Calculated properties

We ran r²SCAN on La3Pt6Ga2 (Im-3m) and found that its electric field gradient Vzz at La is 17.1 ×10²¹ V/m², its La-site field-gradient asymmetry parameter is 0.00, its magnitude of the La quadrupole coupling constant is 85.0 MHz, its highest nuclear quadrupole resonance frequency of lanthanum is 18.2 MHz, its electric field gradient Vzz at Ga is 8.12 ×10²¹ V/m² and its Ga-site field-gradient asymmetry parameter is 0.00.
We ran r2SCAN+U on Cu2TiV3(PO4)6 (P1) and found that its electric field gradient Vzz at Ti is -1.39 ×10²¹ V/m², its Ti-site field-gradient asymmetry parameter is 0.73, its magnitude of the Ti quadrupole coupling constant is 8.31 MHz and its highest nuclear quadrupole resonance frequency of titanium is 1.68 MHz.